DFT results

[HSE12] Sc2GeSe [R-3m, no. 166] (remark: without LO-TO splitting): highest phonon wavenumber at q = 0 (without LO–TO splitting) = 271 1/cm
[DFT-HSE06] AlBaP2O8 [P-3m1, no. 164]: E_form = -2.6 eV atom⁻¹
[DFT (LDA)] BeRbBr2Cl [Cmc2_1, no. 36] (remark: doubtful: it includes the strain energy of another functional's geometry): ΔH_mix relative to RbBeCl3 (Cmc21) and RbBeBr3 (Cmc21) = 0.453 meV/atom
[DFT-PBEsol] CuPt5 [P4/mmm, no. 123], fixed Au5Cu cell: ρ_0 × λ (∥ c) = 10.58 10⁻¹⁶ Ω m²
[DFT-PBEsol] PtZnAg2 [P-6m2]: lowest Γ-point phonon frequency excluding acoustic modes (imaginary reported as negative) = 50.03 1/cm, phonon-limited basal-plane resistivity at room temperature = 4.435 μΩ·cm, phonon-limited electrical resistivity ρ_c at room temperature = 7.833 μΩ·cm, electron-phonon coupling strength λ = 0.220, mean free path of electrons at room temperature = 19.79 nm
[DD-r2SCANH] CdO2 [Pa-3], on the lattice of MgO2: calculated direct band gap = 4.968 eV
[DFT-r2SCAN] CuAgPS4 [I-4, no. 82], -3% isotropic strain within the (001) plane (remark: without LO-TO splitting): highest phonon wavenumber at q = 0 (without LO–TO splitting) = 529 1/cm
[PET-OMat-S+D3(BJ) (machine-learned potential)] Sr4TeS3 [Pm-3m, no. 221]: aggregate shear-wave velocity V_S = 2.733 km s⁻¹, θ_D from the mean sound velocity = 291.8 K
[DFT (LDA)] PbCuF6 [R-3, no. 148]: density of states N(E) averaged over approximately E_F ± 0.2 eV = 0.331 states/eV per atom, spin polarization near the Fermi level = -99.84 %, maximum local spin moment = 0.703 μ_B
[rSCAN] ScGa3Zn2O8 [R-3m, no. 166] (remark: doubtful: it includes the strain energy of another functional's geometry): E_form = -2.3 eV atom⁻¹
[PBEsol+D3(BJ)] Ga2In2TeSe5 [Cm, no. 8] (remark: doubtful: it includes the strain energy of another functional's geometry): ΔH_mix relative to InGaSe3 (Cmc21) and InGaTe3 (Cmc21) = 2.737 meV/atom
[B1WC] CdSr2I6 [P-31m, no. 162], under an applied pressure of 3 GPa: calculated direct band gap = 3.057 eV
[r2SCAN+SOC] ZnAu3Sc2 [P-3m1, no. 164]: V/N = 18 Å^3/atom
[MACE-MPA-0 (machine-learned potential)] ZnPb4S5 [I4, no. 79]: V/N = 26 Å^3/atom
[optPBE-vdW] SrBa2NSb [P4/mmm, no. 123]: elastic stiffness coefficient c44 = 33.05 GPa, isotropic Poisson ratio (VRH) = 0.209, polycrystalline longitudinal sound velocity = 3.948 km s⁻¹, aggregate shear-wave velocity V_S = 2.394 km s⁻¹, θ_D from the mean sound velocity = 248.1 K
[rVV10] SnMo3S7Te [P3m1, no. 156], [1-100] axis strained uniaxially by +0.5% (remark: without LO-TO splitting): highest phonon wavenumber at q = 0 (without LO–TO splitting) = 414 1/cm
[AM05] AgAuTi4 [P4/mmm, no. 123] (remark: doubtful: it includes the strain energy of another functional's geometry): E_form = -0.2 eV atom⁻¹
[DFT-PBEsol] AuRbS [Cmcm, no. 63] (remark: without LO-TO splitting): highest phonon wavenumber at q = 0 (without LO–TO splitting) = 330 1/cm
[MACE-MPA-0 (machine-learned potential)] NaCl-type indium monotelluride, +2.4% (111) biaxial strain, out-of-plane dimension fixed (remark: without LO-TO splitting): highest phonon wavenumber at q = 0 (without LO–TO splitting) = 53 1/cm
[PET-OMAD-S (machine-learned potential)] scandium disilicide (ScSi2) [Cmcm, no. 63]: lowest Γ-point phonon frequency excluding acoustic modes (imaginary reported as negative) = 159.1 1/cm
[GFN1-xTB (tight binding)] Zr2TiS2Se4 [C2/m, no. 12], +2.25% (010) biaxial strain, out-of-plane dimension fixed (remark: doubtful: it relaxed to a cell whose proportions differ from the given one's by over 8%): density of states N(E) averaged over approximately E_F ± 0.2 eV = 1.123 states/eV per atom, direction-averaged in-plane stress σ_ip (positive for tension) = 1.857 GPa
[SevenNet-l3i5 (machine-learned potential)] Ta3HfCN3 [P3m1, no. 156] (remark: without LO-TO splitting): highest phonon wavenumber at q = 0 (without LO–TO splitting) = 696 1/cm
[DFT-HSE06] stannite ZnCu2GeTe4, [100] axis strained uniaxially by -0.75%: calculated direct band gap = 0.567 eV, energy relative to the unstrained structure = 0.247 meV/atom, uniaxial stress (+ tensile, − compressive) = -0.343 GPa
[DFT-r2SCAN] CuFeC5N6O [I4mm, no. 107], +2.4% (001) biaxial strain, out-of-plane dimension fixed: lowest Γ-point phonon frequency excluding acoustic modes (imaginary reported as negative) = 34.96 1/cm
[SevenNet-0 (machine-learned potential)] InGaAlN3 [Cm] (remark: without LO-TO splitting): highest phonon wavenumber at q = 0 (without LO–TO splitting) = 660 1/cm
[vdW-DF] MgLu2IrO6 [R-3]: net spin moment = 0.1 Bohr magnetons per atom
[PET-OMat-S (machine-learned potential)] TiNbCAs [P-6m2]: E_form = -0.8 eV atom⁻¹
[TM] HgMn3Te4 [Pm, no. 6] (remark: not the ground state; doubtful: it includes the strain energy of another functional's geometry): E_form = 0.0 eV atom⁻¹
[PET-MAD-S 1.6 (machine-learned potential)] SiGe [P3m1, no. 156], +4.5% (0001) biaxial strain, out-of-plane dimension fixed: lowest Γ-point phonon frequency excluding acoustic modes (imaginary reported as negative) = 57.65 1/cm
[DFT-PBEsol] InPd2Sr [R-3m, no. 166]: E_form = -0.6 eV atom⁻¹
[DFT-PBEsol] Zn2Rh4HfSi [P4/mmm, no. 123] (remark: without LO-TO splitting): highest phonon wavenumber at q = 0 (without LO–TO splitting) = 295 1/cm
[HISS] CuPdRbCsCl6 [I-4m2, no. 119]: V/N = 26 Å^3/atom